First-principles data

With PET-MAD-S 1.6+D3(BJ) (machine-learned potential), we obtain for Cd3Zn2Te5 (R3m) a cell volume per atom of 31.8 Å3/atom.